Simulation summary

AlSb (space group F-43m)
functional: QSGW with the vertex
band gap by QSGW with the vertex: 1.99 eV
least direct gap by QSGW with the vertex: 2.44 eV
experimental value: band gap 1.6 eV (zincblende, 0 K), smallest direct gap 2.22 eV (zincblende)